First-principles data

zinc-blende GaP (space group F-43m), B on Ga's site, neutral by DFT-r2SCAN -> distance from B to P (the 4 nearest P) 2.07 Å, stretching force constant between B and P (the 4 nearest P) 4.5 eV/Å²